DFT results

PBE0-D3(BJ)//ωB97X-D3(BJ) run on splitting of a free SO₂Br₂ molecule into neutral SOBr₂ and O fragments (remark: not checked against measurements) finished: BDE at 0 K = 3.92 eV
r2SCAN-D4//ωB97X-D3(BJ) run on gas-phase dissociation Al(tBu)3 → Al(tBu)2 + tBu (remark: not checked against measurements) finished: BDE at 0 K = 2.43 eV